SrNiZn3 (Pm-3m, No. 221) was studied in DFT (r2SCAN), where its average Bader volume per Sr atom equals 19.7 Å3, its average Bader volume per Ni atom equals 16.3 Å3 and its average Bader volume per Zn atom equals 21.0 Å3.
CeHg2 (P6/mmm, No. 191) was studied in DFT (r2SCAN), where its average Bader volume per Ce atom equals 22.3 Å3 and its average Bader volume per Hg atom equals 26.3 Å3.